Compound; Symmetry; Functional; Result
La3NiAl; #136; r2SCAN; "net magnetization 0.095 T; DOS spin polarization at EF 25 %"
ScTi2Co3; #123; r2SCAN; "net magnetization 0.28 T; DOS spin polarization at EF 72 %"
SrNpF6; #225; r2SCAN; net magnetization 0.18 T
BaNi2Sn; #59; r2SCAN; "net magnetization 0.017 T; DOS spin polarization at EF 20 %"
Cs2MgU2Se6; #12; r²SCAN+rVV10; "net magnetization 0.13 T; DOS spin polarization at EF 100 %"
TaMn4Ru; F-43m; r2SCAN; "net magnetization 0.16 T; DOS spin polarization at EF 10 %"
ScTiCoRh; P4mm; r2SCAN; "net magnetization 0.19 T; DOS spin polarization at EF 63 %"
NaLiPuO3; #11; r2SCAN; net magnetization 0.59 T
AmSI; #166; r²SCAN+rVV10; net magnetization 0.72 T
K2CoI5; I4mm; r²SCAN+U+rVV10; "net magnetization 0.073 T; DOS spin polarization at EF 97 %"
Fr3CoF7; #55; r²SCAN+U; net magnetization 0.051 T
Pd4Cu; #139; r2SCAN; "net magnetization 0.18 T; DOS spin polarization at EF -63 %"
LaMgIrO6; #149; r2SCAN; "net magnetization 0.19 T; DOS spin polarization at EF 100 %"
Sr3LaFe4O12; #229; r²SCAN+U; "net magnetization 0.85 T; DOS spin polarization at EF 100 %"
Tl3MnV2F9; #164; r²SCAN+U; net magnetization 0.26 T
Pd3Ag; Cmmm; r2SCAN; "net magnetization 0.094 T; DOS spin polarization at EF -18 %"
Mn3Co8Si5; Pm-3m; r2SCAN; "net magnetization 1.15 T; DOS spin polarization at EF 100 %"
Ni2GaO4; #227; r²SCAN+U; "net magnetization 0.50 T; DOS spin polarization at EF 100 %"
Ag3MoBr8; #21; r²SCAN+U+rVV10; "net magnetization 0.052 T; DOS spin polarization at EF 60 %"
NiRh4Ge2; R-3m; r2SCAN; "net magnetization 0.20 T; DOS spin polarization at EF -11 %"
Ti2VFe3; #123; r2SCAN; "net magnetization 0.27 T; DOS spin polarization at EF 4 %"
Ra2EuWO6; #225; r2SCAN; "net magnetization 0.51 T; DOS spin polarization at EF 99 %"
Ba8InGa2; #44; r2SCAN; "net magnetization 0.028 T; DOS spin polarization at EF 69 %"
Sr2Ca3As3; #193; r²SCAN+rVV10; "net magnetization 0.047 T; DOS spin polarization at EF -4 %"